KTlZn2F6 (space group Fm-3m, no. 225) was studied in AM05 (remark: doubtful: it includes the strain energy of another functional's geometry), where its excess enthalpy over a mechanical mixture of Pm-3m KZnF3 and Pm-3m TlZnF3 equals -0.342 meV atom⁻¹.